Computed values

* amorphous SiBCN containing 8 atomic percent hydrogen (modeled as Si₂₈B₂₄N₅₄C₈H₁₀), one H2 molecule, at the migration bottleneck of one glass model, inside a ring with 4 Si, 3 B and 7 N members, centred 1.89 Å from the nearest atom before gas insertion, tightest contact 1.93 Å from guest H to host N: PBE0-D3(BJ) on r²SCAN+rVV10 geometries (remark: not checked against measurements; the glass is a bond-switching model; for the intact gas, which may also react with the glass) permeation barrier (highest point on the lowest-barrier path through the glass, relative to the free gas) 1.14 eV, overall diffusion barrier along the optimal minimum-energy path (MEP) through the glass, referenced to the lowest-energy site 1.34 eV
* amorphous SiO2 with one OH group to six Si (modelled as Si36O75H6), one CO2 molecule, at one cell's bottleneck, centred 0.7 Å from the nearest atom of the undisturbed glass, closest contact O to H 1.97 Å: r²SCAN on r²SCAN+rVV10 geometries (remark: not checked against measurements; the glass is a bond-switching model; a lower path may be missing) permeation barrier (highest point on the lowest-barrier path through the glass, relative to the free gas) 0.82 eV, overall diffusion barrier along the optimal minimum-energy path (MEP) through the glass, referenced to the lowest-energy site 0.98 eV
* amorphous Si4O5N2, one CH4 molecule, at one cell's bottleneck, in a ring of 9 Si, 2 N and 7 O atoms, centred 1.94 Å from the nearest atom of the undisturbed glass, closest contact H to N 2.05 Å: PBE0-D3(BJ) on r²SCAN+rVV10 geometries (remark: not checked against measurements; a learned potential made the glass) permeation barrier (highest point on the lowest-barrier path through the glass, relative to the free gas) 2.73 eV, overall diffusion barrier along the optimal minimum-energy path (MEP) through the glass, referenced to the lowest-energy site 2.65 eV
* Si₄₆N₃₂C₂₆H₂₈ model of a-SiCN:H at 21 at% H, one CH4 molecule, bottleneck site of one cell, centred 1.33 Å from the nearest atom of the original gas-free glass, encircled by 7 Si, 5 C and 2 N ring atoms, nearest contact hydrogen to hydrogen at 1.50 Å: rev-vdW-DF2 on r²SCAN+rVV10 geometries (remark: not checked against measurements; the glass is a bond-switching model; bonds of the glass change; for the intact gas, which may also react with the glass) permeation barrier (highest point on the lowest-barrier path through the glass, relative to the free gas) 5.48 eV, overall diffusion barrier along the optimal minimum-energy path (MEP) through the glass, referenced to the lowest-energy site 5.85 eV